Calculated properties

ScSb(100) (Fm-3m) deposited on InSe(0001) (P6<sub>3</sub>/mmc) by r²SCAN+rVV10 (remark: this method failed a lab check: work of separation) => work of separation 0.27 J/m²
InSe(0001) (P-6m2) deposited on C(110) (Fd-3m) by r²SCAN+rVV10 => shortest distance across 3.17 Å
CuSe2 on InAlAs2(001) by r²SCAN with HSE06 band edges (remark: this method failed its lab check) => electron barrier 0.67 eV, hole barrier 0.69 eV
orthorhombic perovskite-type SrSnO<sub>3</sub>(001)–Cu(001) interface by r²SCAN+rVV10 (remark: this method failed a lab check: a work of adhesion's change between two substrates) => work of separation 1.58 J/m², work of adhesion (at most twice the metal's surface energy) 1.58 J/m², contact angle 103 degrees
film of LaBO<sub>3</sub>(101) (Pnma) on In<sub>2</sub>O<sub>3</sub>(100) (Ia-3) by r²SCAN+rVV10 with HSE06 band edges => valence offset (film less substrate) -0.25 eV, conduction offset (film less substrate) 3.88 eV
amorphous HfMgO<sub>3</sub>/GaN by r²SCAN (remark: a learned potential made the glass) => insulator density 6.857 g/cm³, insulator's optical permittivity 3.622
InAs<sub>0.875</sub>Sb<sub>0.125</sub>/In<sub>0.125</sub>Ga<sub>0.875</sub>Sb, (001) orientation, at the in-plane lattice constant of GaSb by HSE06 + spin-orbit coupling => electron barrier from the first layer into the second 0.794 eV, hole barrier from the first layer into the second -0.476 eV, theoretical first layer's gap 0.135 eV, theoretical second layer's gap 0.453 eV
1L-ZrNCl in contact with Ru(10-10) by r²SCAN+rVV10 with HSE06 band edges (remark: this method failed a lab check: a barrier's change between two contacts, against spectra) => electron barrier 0.085 eV, hole barrier 2.797 eV